At the r²SCAN level, Nb$_3$C$_2$N (space group #164) shows a shear modulus of 190 GPa and a Young's modulus of 473 GPa.